Simulation summary

According to harmonic transition-state theory on optB88-vdW//rev-vdW-DF2, decomposition of adsorbed Ru(CH<sub>2</sub>CHCH<sub>2</sub>)(CH<sub>2</sub>CCH<sub>2</sub>) to adsorbed Ru(CH<sub>2</sub>CHCH<sub>2</sub>) and adsorbed CH<sub>2</sub>CCH<sub>2</sub> on the Ru(0001) surface (remark: the same calculation in rev-vdW-DF2 missed its lab check on barriers) has a log10 of the forward rate constant in s⁻¹ at 200 °C of 10.2, a log10 of the forward rate constant in s⁻¹ at 300 °C of 10.8, a log10 of the forward rate constant in s⁻¹ at 400 °C of 11.3 and a 300 °C reverse rate constant per site at unit coverages, log10(k/s⁻¹) of 10.3.